Calculated properties

* MgO₂Zn [P3m1], P3m1 order with 17% unlike pairs: PBEsol+D3(BJ) (remark: doubtful: it includes the strain energy of another functional's geometry) energy relative to the P3m1 order with 33% unlike pairs 2.247 meV/atom
* MgHgZnTe3 [P3m1], P3m1 order with 50% unlike pairs: r²SCAN+SOC (remark: doubtful: it includes the strain energy of another functional's geometry) energy relative to the P3m1 order with 33% unlike pairs 0.250 meV/atom
* Cd₃SeTe₂ [P3m1], P3m1 order with 17% unlike pairs: DFT (r2SCAN) (remark: doubtful: it includes the strain energy of another functional's geometry) energy relative to the P3m1 order with 33% unlike pairs -1.254 meV/atom
* In2GaAs3 [P3m1], P3m1 order with 17% unlike pairs: DFT (LDA) (remark: doubtful: it includes the strain energy of another functional's geometry) energy relative to the P3m1 order with 33% unlike pairs -0.304 meV/atom